Calculated properties

bare TiN(100) surface, ordered monolayer of the phosphonic acid C10H6F17O3P (R-PO(OH)2 → RPO3H* + ½ H2, R = 1H,1H,2H,2H-perfluorodecyl) / r²SCAN+rVV10 on rev-vdW-DF2 geometries (remark: not checked against measurements; a small difference, which magnifies errors) / differential reaction energy per molecule from 2.80 to 3.20 molecules/nm² (negative = favorable): -6.5 eV / differential reaction energy per molecule from 3.20 to 3.74 molecules/nm² (negative = favorable): -3.3 eV
amorphous InGaZnO4 of low density (4.75 g/cm³), Ga atom (with a share of the trapped electrons; neighbours O at 1.84, 1.84 and 1.95 Å; nearest metal In at 2.68 Å; 1.63 Å from the defect) at an O vacancy (charge 0; the missing O was bonded to 1 In and 2 Ga; nearest metals In at 1.6 Å, Ga at 1.6 Å, Ga at 2.5 Å, Ga at 3.3 Å and Ga at 3.6 Å) / r²SCAN (remark: such values missed their lab check; a learned potential made the glass; includes a lasting rearrangement of the glass) / ⁷¹Ga NMR quadrupolar coupling parameter C_Q: 16.1 MHz / EFG asymmetry parameter η: 0.21
reaction MoHCp2* → MoH(Cp)* + (Cp)* on Si-terminated hexagonal MoSi2(10-11) / optB88-vdW//rev-vdW-DF2 (remark: this method puts whole depositions too far uphill; the surface itself rearranges) / surface reaction energy ΔE, each adsorbate in its own cell: -0.76 eV
surface-bound SiCl2I2 on silicon-terminated tetragonal WSi2(112) / rev-vdW-DF2 (remark: an adsorbate has partly split) / minimum adsorbate–surface Cl–Si distance: 2.33 Å / minimum adsorbate–surface I–Si distance: 2.58 Å / longest intra-adsorbate Cl-Si bond length: 2.39 Å / longest intra-adsorbate Si-I bond length: 3.09 Å
FeSi-type RuSi, Se-for-Si substitution (Se_{Si}) / DD-RSH-CAM (remark: an unsure finite-size correction; spin-orbit coupling matters here, and is left out; a less sure level; a charge may not be stable; this method missed its lab check) / (2+/+) defect level above the top of the valence band: 0.21 eV / (2+/+) defect level below the bottom of the conduction band: 0.25 eV
Ga-Zn-O in the amorphous phase (Ga:Zn at. ratio 2:1), O atom (neighbours Ga at 1.89 Å (which has 4 O), Ga at 1.91 Å (4 O), Ga at 1.96 Å (5 O); 2.47 Å from the defect) at an O vacancy (charge +2; the missing O was bonded to 3 Ga; nearest metals Ga at 2.2 Å, Ga at 2.2 Å, Ga at 2.8 Å, Ga at 3.3 Å and Zn at 3.4 Å) / LAK on r²SCAN geometries (remark: such values missed their lab check; a learned potential made the glass; includes a lasting rearrangement of the glass; the sign means little, as η is near 1) / ¹⁷O C_Q: 4.87 MHz / EFG asymmetry parameter η: 0.90
gas-phase reaction Nb(O)H3 → Nb(O)H2 + H / PBE0-D3(BJ) (remark: not checked against measurements) / bond dissociation enthalpy, ΔH_298: 276.3 kJ mol⁻¹ / reaction entropy change at 298 K, 1 bar: 126 J/(mol K)
monoclinic Ga2O3, O–O defect pair (O_{i}–O_{i}), charge -1, spin 1/2, about Ci symmetry, nucleus: Ga with 5 O at 1.84 to 1.98 Å, 1.97 Å from the atom with the most spin, mean of 2 alike / PBEsol on HSE06 geometries (remark: this charge is never the stable one; the isotropic part lacks core polarization) / isotropic hyperfine parameter a(⁶⁹Ga): -37.9 MHz / anisotropic part (A∥ − a_iso)/2 of the ⁶⁹Ga hyperfine interaction: -0.55 MHz